DFT results

amorphous InGaZnO4 (cooled at 270 K/ps), O atom (bonded to 1 In, 1 Ga and 1 Zn at 1.84 to 2.08 Å), defect-free, quenched sample 6 / r²SCAN with semicore states (remark: such values missed their lab check; a learned potential made the glass) / quadrupole coupling C_Q of ¹⁷O: 4.36 MHz